strontia (SrO) (P4/nmm, No. 129) was studied in r2SCAN, where its magnetic moment equals 0.00 μ_B/atom.
Within r2SCAN+rVV10, AuGeP (P213, No. 198) is found to have a volumetric mass density of 9.24 g/cm³, a formation energy ΔEcp relative to the most competing phases of 139 meV atom⁻¹, a crystal binding energy relative to isolated atoms of 3.83 eV/atom and a DOS at the Fermi level of 0.09 per eV per atom.
TaSiO4 (C2) was studied in r2SCAN (remark: the magnetic order is undecided), where its max. atomic moment equals 0.07 μ_B, its magnetisation μ0M equals 0.02 T, its magnitude of the spin polarisation of the Fermi-level density of states equals 12 % and its energy gain of the FM state over the most stable alternative spin configuration equals 2 meV per magnetic atom.
Sr2Ag2O3 (Cc, No. 9) was studied in r2SCAN, where its formation energy from the elements equals -1.68 eV/atom.
Within r2SCAN, Cr7Ge (P-4m2, No. 115) is found to have a formation energy from the elements of 0.02 eV/atom.
CoMoN2 (P63/mmc, No. 194) was studied in HSE06, where its computed direct gap Eg^dir equals 1.46 eV.
Within r2SCAN+rVV10, MnRu2Se5 (Pca21) is found to have a formation energy from the elements of -0.59 eV/atom.
CuCoB2O5 (P-1, No. 2) was studied in r2SCAN+U, where its atomic volume equals 9.9 Å³ per atom.
Within r2SCAN+rVV10, Co3AsP (Pmm2, No. 25) is found to have a computed VBM–CBM gap of 0.00 eV.
MgAlGeN3 (P21) was studied in r2SCAN, where its magnetic moment equals 0.00 μ_B/atom.
Cr(BF4)F2 (P-42m, No. 111) was studied in r2SCAN+U, where its atomic volume equals 10.8 Å³ per atom.
scandium niobate (ScNbO4) (I41md, No. 109) was studied in G₀W₀@r2SCAN, where its computed direct–fundamental quasiparticle gap difference (G₀W₀, electron–hole interaction neglected) equals 0.17 eV.
Within r2SCAN, Ba2C (C2/m, No. 12) is found to have an atomic volume of 39.8 Å³ per atom.
Ca2CuSe3 (P-3m1, No. 164) was studied in r2SCAN, where its volumetric mass density equals 4.37 g/cm³, its formation energy ΔEcp relative to the most competing phases equals 126 meV atom⁻¹ and its crystal binding energy relative to isolated atoms equals 4.10 eV/atom.
Within DD-r2SCANH with spin-orbit coupling, γ-cesium lead triiodide (Pnma, No. 62) is found to have a difference between the lowest direct and fundamental band gaps (E_dir − Eg) in DD-r2SCANH of 0.00 eV.
Bi2FeO5 (Pnnm) was studied in r2SCAN+U+rVV10, where its max. atomic moment equals 4.00 μ_B, its magnetisation μ0M equals 0.00 T and its energy gain of the FM state over the most stable alternative spin configuration equals -18 meV per magnetic atom.